Relaxed structures from a DFT study of these cases:
- the reaction Mn* + THF(g) → Mn(THF)* at a top Mn atom (originally bonded to 5 Cl) on MnCl2(10-14)
- the reaction Mn(THF)* + 2 Cl* → Mn vacancy + MnCl2(THF)(g) at a top Mn atom (originally bonded to 5 Cl) on MnCl2(10-14)
- the reaction Mn* + 2 Cl* → Mn vacancy + MnCl2(g) at a top Mn atom (originally bonded to 5 Cl) on MnCl2(10-14)
- the reaction Mn* + 2 Cl* + THF(g) → Mn vacancy + MnCl2(THF)(g) at a top Mn atom (originally bonded to 5 Cl) on MnCl2(10-14)
- the etch reaction MnCl2(s) + THF(g) → MnCl2(THF)(g) of bulk MnCl2 (R-3m)
- a top Mn atom (originally bonded to 5 Cl) carrying 1 THF on MnCl2(10-14)

They can include metastable forms and reference structures, such as a clean host or a free molecule. Learned potentials proposed many of the starting structures, and made any amorphous part.

A slab (C4Cl48H8Mn24O, net moment 120 μB), relaxed in r2SCAN+rVV10 with the first 18 atoms held:
85
Lattice="13.1473 0 0 5.2802 12.0403 0 0 0 27.5" pbc="T T F"
Cl 13.055 0.14 6
Cl 2.979 2.147 6
Cl 6.051 4.154 6
Cl 9.121 6.161 6
Cl 12.193 8.168 6
Cl 15.264 10.174 6
Cl 8.175 0.903 6.336
Cl 11.246 2.909 6.336
Cl 14.317 4.916 6.336
Cl 4.241 6.923 6.336
Cl 7.312 8.93 6.336
Cl 10.383 10.937 6.336
Mn 10.707 0.38 6.488
Mn 13.779 2.386 6.488
Mn 3.703 4.393 6.488
Mn 6.774 6.4 6.488
Mn 9.845 8.407 6.488
Mn 12.916 10.414 6.488
Mn 8.028 1.134 8.83
Mn 11.097 3.135 8.836
Mn 14.165 5.144 8.832
Mn 4.085 7.167 8.832
Mn 7.157 9.169 8.835
Mn 10.225 11.177 8.833
Cl 10.534 0.654 8.928
Cl 5.552 1.581 8.875
Cl 13.596 2.656 8.928
Cl 8.621 3.58 8.883
Cl 3.52 4.675 8.923
Cl 11.687 5.582 8.883
Cl 6.59 6.686 8.923
Cl 14.751 7.592 8.876
Cl 9.658 8.688 8.923
Cl 4.681 9.616 8.896
Cl 12.732 10.694 8.924
Cl 7.743 11.615 8.898
Cl 3.001 2.163 11.342
Cl 7.965 1.228 11.397
Mn 5.49 1.668 11.439
Cl 11.034 3.234 11.403
Mn 8.565 3.668 11.445
Cl 6.066 4.164 11.365
Cl 14.101 5.241 11.398
Mn 11.625 5.672 11.444
Cl 9.119 6.161 11.376
Cl 4.017 7.246 11.383
Mn 14.693 7.686 11.44
Cl 12.178 8.157 11.366
Cl 7.101 9.254 11.405
Cl 15.239 10.165 11.356
Cl 10.182 11.27 11.382
Mn 4.619 9.715 11.457
Mn 7.678 11.708 11.463
Cl 13.069 0.122 11.557
Mn 2.822 2.429 13.77
Mn 5.887 4.422 13.801
Mn 8.955 6.411 13.811
Mn 12.005 8.423 13.802
Mn 15.068 10.43 13.792
Cl 5.373 1.915 13.941
Cl 14.516 7.89 13.944
Cl 4.402 9.763 13.934
Cl 7.732 11.94 13.941
Cl 8.421 3.894 13.951
Cl 11.477 5.894 13.954
Mn 12.946 0.278 14.125
Cl 13.64 2.635 14.292
Cl 3.546 4.667 14.325
Cl 12.72 10.662 14.323
Cl 10.522 0.596 14.355
Cl 6.617 6.655 14.369
Cl 9.664 8.653 14.367
H 6.723 10.226 15.886
O 5.428 11.818 16.177
C 6.063 10.598 16.667
H 5.276 9.864 16.857
H 0.819 1.569 16.974
C 13.259 0.778 17.235
H 12.251 1.194 17.261
H 7.734 11.477 17.697
C 6.768 11.025 17.936
C 0.525 0.035 18.491
H 6.935 10.189 18.613
H 18.089 11.591 18.954
H 0.983 0.698 19.224

A slab (C4Cl48H8Mn24O, net moment 120 μB), relaxed in r2SCAN+rVV10 with the first 18 atoms held:
85
Lattice="13.1473 0 0 5.2802 12.0403 0 0 0 27.5" pbc="T T F"
Cl 13.055 0.14 6
Cl 2.979 2.147 6
Cl 6.051 4.154 6
Cl 9.121 6.161 6
Cl 12.193 8.168 6
Cl 15.264 10.174 6
Cl 8.175 0.903 6.336
Cl 11.246 2.909 6.336
Cl 14.317 4.916 6.336
Cl 4.241 6.923 6.336
Cl 7.312 8.93 6.336
Cl 10.383 10.937 6.336
Mn 10.707 0.38 6.488
Mn 13.779 2.386 6.488
Mn 3.703 4.393 6.488
Mn 6.774 6.4 6.488
Mn 9.845 8.407 6.488
Mn 12.916 10.414 6.488
Mn 8.026 1.135 8.83
Mn 11.095 3.138 8.837
Mn 14.164 5.144 8.831
Mn 4.089 7.166 8.83
Mn 7.157 9.17 8.836
Mn 10.222 11.175 8.834
Cl 10.531 0.655 8.928
Cl 5.549 1.579 8.876
Cl 13.596 2.657 8.927
Cl 8.62 3.581 8.884
Cl 3.521 4.675 8.923
Cl 11.688 5.584 8.881
Cl 6.592 6.685 8.923
Cl 14.754 7.591 8.875
Cl 9.657 8.688 8.924
Cl 4.681 9.613 8.9
Cl 12.73 10.693 8.924
Cl 7.743 11.616 8.898
Cl 2.995 2.163 11.346
Cl 7.96 1.227 11.394
Mn 5.486 1.669 11.44
Cl 11.037 3.235 11.401
Mn 8.568 3.667 11.444
Cl 6.067 4.163 11.363
Cl 14.104 5.24 11.395
Mn 11.629 5.673 11.441
Cl 9.124 6.16 11.37
Cl 4.021 7.247 11.385
Mn 14.697 7.683 11.436
Cl 12.182 8.158 11.367
Cl 7.103 9.254 11.407
Cl 15.245 10.162 11.353
Cl 10.178 11.27 11.387
Cl 13.067 0.125 11.52
Mn 4.625 9.712 11.467
Mn 7.679 11.709 11.462
Mn 2.816 2.437 13.776
Mn 5.888 4.423 13.798
Mn 8.956 6.42 13.804
Mn 12.012 8.42 13.802
Mn 15.076 10.428 13.785
Cl 5.367 1.913 13.941
Cl 14.528 7.888 13.938
Cl 7.689 11.946 13.945
Cl 8.421 3.898 13.951
Cl 11.479 5.895 13.952
Cl 4.408 9.795 13.95
Mn 12.927 0.329 14.07
Cl 10.496 0.628 14.273
Cl 13.635 2.675 14.282
Cl 3.552 4.673 14.326
Cl 9.67 8.66 14.35
Cl 12.733 10.654 14.342
Cl 6.616 6.66 14.353
H 6.229 10.138 16.147
O 5.283 11.96 16.159
H 11.862 1.371 16.816
C 6.143 10.998 16.809
H 7.13 11.452 16.941
C 12.726 0.83 17.195
H 13.542 1.536 17.389
H 4.833 9.824 18.069
C 5.453 10.716 18.141
H 16.67 11.698 18.424
C 17.725 11.969 18.393
H 6.185 10.553 18.932
H 12.69 0.43 19.329

A slab (C4Cl48H8Mn24O, net moment 120 μB), relaxed in r2SCAN+rVV10 with the first 18 atoms held:
85
Lattice="13.1473 0 0 5.2802 12.0403 0 0 0 27.5" pbc="T T F"
Cl 13.055 0.14 6
Cl 2.979 2.147 6
Cl 6.051 4.154 6
Cl 9.121 6.161 6
Cl 12.193 8.168 6
Cl 15.264 10.174 6
Cl 8.175 0.903 6.336
Cl 11.246 2.909 6.336
Cl 14.317 4.916 6.336
Cl 4.241 6.923 6.336
Cl 7.312 8.93 6.336
Cl 10.383 10.937 6.336
Mn 10.707 0.38 6.488
Mn 13.779 2.386 6.488
Mn 3.703 4.393 6.488
Mn 6.774 6.4 6.488
Mn 9.845 8.407 6.488
Mn 12.916 10.414 6.488
Mn 8.03 1.129 8.832
Mn 11.1 3.136 8.834
Mn 14.171 5.143 8.831
Mn 4.093 7.169 8.834
Mn 7.156 9.168 8.839
Mn 10.222 11.175 8.833
Cl 10.535 0.654 8.929
Cl 5.554 1.576 8.879
Cl 13.6 2.657 8.929
Cl 8.623 3.576 8.884
Cl 3.527 4.678 8.923
Cl 11.693 5.582 8.886
Cl 6.594 6.683 8.924
Cl 14.758 7.591 8.878
Cl 9.659 8.689 8.924
Cl 4.685 9.615 8.9
Cl 12.731 10.691 8.923
Cl 7.743 11.612 8.901
Cl 3.003 2.157 11.339
Cl 15.251 10.168 11.349
Cl 7.968 1.226 11.396
Mn 5.495 1.66 11.439
Cl 11.034 3.232 11.399
Mn 8.563 3.668 11.443
Cl 6.062 4.157 11.364
Cl 14.108 5.242 11.397
Mn 11.63 5.668 11.445
Cl 9.124 6.158 11.369
Cl 4.027 7.257 11.391
Mn 14.7 7.687 11.44
Cl 12.183 8.155 11.363
Cl 7.101 9.255 11.408
Cl 10.17 11.266 11.39
Cl 13.063 0.129 11.545
Mn 4.625 9.722 11.467
Mn 7.67 11.71 11.47
Mn 2.815 2.432 13.76
Mn 5.889 4.42 13.797
Mn 8.952 6.413 13.803
Mn 12.012 8.419 13.796
Mn 15.064 10.427 13.773
Cl 5.367 1.908 13.939
Cl 8.421 3.894 13.95
Cl 14.525 7.892 13.945
Cl 11.479 5.891 13.951
Cl 4.411 9.808 13.958
Cl 7.684 11.943 13.959
Mn 12.931 0.329 14.124
Cl 13.631 2.681 14.244
Cl 10.49 0.609 14.308
Cl 3.551 4.66 14.337
Cl 9.672 8.649 14.35
Cl 12.722 10.659 14.327
Cl 6.613 6.655 14.351
O 0.035 0.02 16.239
H 1.91 0.824 16.554
H 4.903 10.11 16.799
H 16.654 11.22 16.775
C 17.704 11.115 17.048
C 0.959 0.763 17.082
H 13.703 1.769 17.223
H 7.002 11.185 18.278
C 6.298 12.015 18.373
C 18.015 11.492 18.485
H 12.065 0.244 18.827
H 1.32 0.593 19.218
H 4.769 10.641 19.157

A slab (C4Cl48H8Mn24O, net moment 120 μB), relaxed in r2SCAN+rVV10 with the first 18 atoms held:
85
Lattice="13.1473 0 0 5.2802 12.0403 0 0 0 27.5" pbc="T T F"
Cl 13.055 0.14 6
Cl 2.979 2.147 6
Cl 6.051 4.154 6
Cl 9.121 6.161 6
Cl 12.193 8.168 6
Cl 15.264 10.174 6
Cl 8.175 0.903 6.336
Cl 11.246 2.909 6.336
Cl 14.317 4.916 6.336
Cl 4.241 6.923 6.336
Cl 7.312 8.93 6.336
Cl 10.383 10.937 6.336
Mn 10.707 0.38 6.488
Mn 13.779 2.386 6.488
Mn 3.703 4.393 6.488
Mn 6.774 6.4 6.488
Mn 9.845 8.407 6.488
Mn 12.916 10.414 6.488
Mn 8.03 1.134 8.831
Mn 11.098 3.135 8.836
Mn 14.166 5.143 8.832
Mn 4.087 7.167 8.832
Mn 7.155 9.167 8.838
Mn 10.226 11.177 8.831
Cl 10.535 0.652 8.929
Cl 5.555 1.579 8.881
Cl 13.599 2.655 8.928
Cl 8.623 3.579 8.889
Cl 3.523 4.676 8.923
Cl 11.688 5.58 8.888
Cl 6.59 6.682 8.924
Cl 14.753 7.589 8.881
Cl 9.659 8.69 8.925
Cl 4.682 9.613 8.9
Cl 12.734 10.694 8.924
Cl 7.745 11.611 8.897
Cl 3.003 2.158 11.348
Cl 7.969 1.227 11.399
Mn 5.494 1.666 11.442
Cl 11.037 3.231 11.402
Mn 8.569 3.667 11.448
Cl 6.07 4.161 11.367
Cl 14.101 5.235 11.399
Mn 11.628 5.668 11.448
Cl 9.121 6.16 11.374
Cl 4.022 7.245 11.389
Mn 14.697 7.675 11.443
Cl 12.181 8.156 11.367
Cl 7.103 9.251 11.405
Cl 15.246 10.155 11.353
Cl 10.176 11.269 11.387
Cl 13.067 0.12 11.536
Mn 4.623 9.71 11.465
Mn 7.676 11.708 11.461
Mn 2.82 2.427 13.778
Mn 5.89 4.427 13.799
Mn 8.953 6.425 13.806
Mn 12.008 8.428 13.8
Mn 15.075 10.431 13.783
Cl 5.371 1.913 13.944
Cl 14.517 7.887 13.943
Cl 7.695 11.936 13.946
Cl 8.421 3.901 13.955
Cl 11.473 5.897 13.954
Cl 4.401 9.782 13.952
Mn 12.95 0.31 14.096
Cl 10.514 0.619 14.28
Cl 13.642 2.668 14.282
Cl 3.551 4.666 14.326
Cl 12.733 10.663 14.332
Cl 6.615 6.664 14.361
Cl 9.67 8.662 14.361
H 6.046 10.021 16.236
O 5.339 11.964 16.18
H 7.211 11.269 16.74
C 6.17 10.942 16.804
H 12.613 1.75 16.942
H 11.453 0.418 17.167
C 12.509 0.696 17.2
C 5.679 10.878 18.236
H 4.798 10.237 18.308
C 13.171 0.295 18.505
H 0.922 0.893 18.677
H 6.443 10.496 18.912
H 12.503 0.421 19.357

A molecule (C4Cl2H8MnO, net moment 5 μB), relaxed in r2SCAN+rVV10:
16
C4Cl2H8MnO
Mn -2.29 -1.52 0.251
Cl -1.585 -3.24 1.446
Cl -3.84 -0.17 -0.56
O -0.486 -0.59 -0.35
C 0.845 -0.92 0.122
C 1.362 0.385 0.714
C 0.598 1.485 -0.063
C -0.359 0.714 -0.972
H 1.434 -1.24 -0.743
H 0.742 -1.744 0.823
H 1.128 0.435 1.777
H 2.443 0.468 0.605
H 0.046 2.127 0.622
H 1.264 2.117 -0.648
H 0.06 0.563 -1.971
H -1.361 1.129 -1.052

A molecule (C4Cl2H8MnO, net moment 5 μB), relaxed in r2SCAN+rVV10:
16
C4Cl2H8MnO
Mn -1.827 -2.171 0.295
Cl -0.748 -3.555 1.639
Cl -3.551 -1.486 -0.905
O -0.447 -0.602 0.023
C 0.895 -0.545 0.595
C 1.257 0.924 0.552
C 0.59 1.375 -0.748
C -0.732 0.631 -0.712
H 0.844 -0.986 1.588
H 1.555 -1.149 -0.033
H 0.824 1.448 1.407
H 2.334 1.082 0.56
H 0.448 2.453 -0.809
H 1.185 1.058 -1.607
H -1.501 1.172 -0.158
H -1.127 0.352 -1.687
